{"compound": "pristine RuAl (110) facet", "system": "surface Ru atom (bonded to H, 6 Al and 4 Ru; level with the adsorbate-free surface's top heavy atom; one of 2 alike) beside intact adsorbed Zr(NMe2)4, adsorbate coverage of 1.00 per nm²", "method": "PBEsol ΔSCF on r2SCAN+rVV10 geometries", "remark": "its lab check passed, but had no case like this", "Ru 3d5/2 binding energy shift relative to the substrate peak [eV]": -0.10}